## bare TiN(100), surface Ti atom (bonded to 5 N, and to N of the adsorbate; level with the adsorbate-free surface's top heavy atom; one of 2 alike) beside intact adsorbed benzotriazole, coverage 0.86 per nm²
RPBE ΔSCF on r2SCAN+rVV10 geometries results
remark: its lab check passed, but had no case like this; its calibration, in a metal, may not carry over
titanium 2p3/2 electron binding energy below the Fermi level after calibration against a single experimental peak: 454.85 eV